r2SCAN+rVV10 run on hydroxylated alpha-Al2O3 (0001) surface with 15.3 bridging OH groups per square nanometre, reaction O-H* + (O)2MoCl3* → (O)3MoCl2* + HCl (later ligand exchange; following O-H* + MoCl5 → O-MoCl4* + HCl and then O-H* + O-MoCl4* → (O)2MoCl3* + HCl; the grafted Mo is bonded to two O and one OH of the surface), slab model with a 1.37 nm² lateral cell finished: Bader charge of the reacting Mo atom at the transition state = 2.44 e, Bader charge of the reacting Cl atom at the transition state = -0.69 e